Computed values

tungsten monohydride (P-3m1, #164), Ta(W) center, 1 in every 18 substituted; r²SCAN; substitutional energy: -0.4 eV
L12 titanium trialuminide (Pm-3m, #221), Au(Al) center, 1 in every 24 substituted; r²SCAN; substitutional energy: -1.0 eV
La2Cr2C3 (C2/m, #12), Fe(Cr) center, 1 in every 8 substituted; HSE06 (remark: doubtful: it includes the strain energy of another functional's geometry); substitutional energy: 0.7 eV
YGaAl2N4 (Pm, #6), Zn(Ga) center, 1 in every 4 substituted; LDA (remark: doubtful: it includes the strain energy of another functional's geometry); substitutional energy: 2.2 eV